HSE06 gives cubic MgSc2O4 (Fd-3m, no. 227) a theoretical band gap of 5.75 eV.

derived from AMSET without the carriers' screening of phonons (r2SCAN's bands fitted to HSE06's, with spin-orbit coupling), and from the phonons' Boltzmann equation (r2SCAN+rVV10) predicts that monoclinic SrGa4Se7 (Pc, no. 7) (temperature: 300) has a peak figure of merit with holes at 900 K for the lattice scaled from 300 K of 0.442.

vdW-DF-cx gives trigonal SbS (P-3m1, no. 164) a density of 5.14 g/cm³, an energy above competing phases of 55 meV/atom and a states at Fermi level of 0.07 per eV per atom.

r2SCAN+rVV10 predicts that the (11-21) trigonal CsSn6Te8 surface (P-3, no. 147) has a work function of 4.35 eV.

r²SCAN gives tetragonal NdPtGa3 (I-4m2, no. 119) (remark: 4f moments left out) a magnetic moment of 0.00 μB/atom.

HSE06 predicts that monoclinic Na2Ca3I8 (C2/m, no. 12) has a magnetic moment of 0.00 μB/atom.

r²SCAN gives the (001) tetragonal Ag2MnSiS4 surface (I-4, no. 82) (remark: may be polar) a surface energy of 0.53 J/m2.

r²SCAN gives the (11-21) hexagonal Cd2Ti3O8 surface (P63mc, no. 186) a surface energy of 1.02 J/m2.

r²SCAN predicts that YScO3 (P63cm) has a shear modulus of 76 GPa and a Young's modulus of 197 GPa.

r2SCAN with the gap of HSE06, with independent particles gives SrPbTi2O6 (Amm2) a film's extinction coefficient k at 633 nm of 0.00 and a film's refractive index n at 633 nm of 2.39.

r2SCAN+rVV10 predicts that rhombohedral selenium hexafluoride (R-3, no. 148) has a shear modulus of 7 GPa and a Young's modulus of 18 GPa.

r2SCAN+rVV10 gives monoclinic Ca3Ge2P4 (P21/c, no. 14) a bulk modulus of 60 GPa.

Experimentally, SrO (Fm-3m) has a refractive index of 1.87 (at 589.3 nm, 293 K). r2SCANh, of the electrons alone, at long wavelengths predicts that rock-salt SrO (Fm-3m) has a birefringence of 0.000 and a refractive index of 1.840.

r²SCAN gives orthorhombic Zr2TiRh3 (Immm, no. 71) a shear modulus of 64 GPa and a Young's modulus of 171 GPa.

phonons at Γ and the response to a field (r2SCAN) gives monoclinic Zn2Si2BiAs3 (C2, no. 5) a static permittivity, as AMSET was given it of 15.3 and a polar phonon's effective energy of 27 meV.

r²SCAN predicts that hexagonal Sc2GeN (P63/mmc, no. 194) has a density of 4.78 g/cm³, an energy above competing phases of 100 meV/atom, a cohesive energy of 5.61 eV/atom and a states at Fermi level of 0.27 per eV per atom.